Computed values

3C-SiC in F-43m, (110) surface, 4.6 Å film, hydrogen-capped by PBE0@PBE → calculated Eg 4.40 eV; vs expt.: bulk SiC (3C, F-43m): band gap 2.36 eV (300 K)